Computed values

* orthorhombic Pr2AgSi3 (praseodymium silver silicide) (Imm2): r2SCAN meta-GGA ωp,mid/ωp,max (principal values) 0.85, solar absorptance of a flat surface 48 %, luminous transmittance in daylight (10 nm film) 27 %, Q_LSP (−ε′/ε″) at 300 nm 0.096, reflectivity R(λ = 300 nm) 48 %, reflectivity difference ΔR between polarisations at λ = 300 nm 10 points
* cubic Y-Pd-Zn compound Y3Pd6Zn2 (Im-3m): r2SCAN meta-GGA ωp,mid/ωp,max (principal values) 1, solar absorptance of a flat surface 43 %, luminous transmittance in daylight (200 nm film) 0.00 %, Q_LSP (−ε′/ε″) at 555 nm 0.08, reflectivity R(λ = 555 nm) 54 %, reflectivity difference ΔR between polarisations at λ = 555 nm 0 points
* Y9Mg4Co (P63/mmc): r2SCAN meta-GGA ωp,mid/ωp,max (principal values) 0.61, solar absorptance of a flat surface 40 %, luminous transmittance in daylight (200 nm film) 0.00 %, Q_LSP (−ε′/ε″) at 555 nm 0.30, reflectivity R(λ = 555 nm) 56 %, reflectivity difference ΔR between polarisations at λ = 555 nm 4 points
* monoclinic La-Rh-Au compound La2RhAu (P2_1/m): r2SCAN meta-GGA ωp,mid/ωp,max (principal values) 0.97, solar absorptance of a flat surface 45 %, luminous transmittance in daylight (10 nm film) 25 %, Q_LSP (−ε′/ε″) at 350 nm 0.335, reflectivity R(λ = 350 nm) 52 %, reflectivity difference ΔR between polarisations at λ = 350 nm 4 points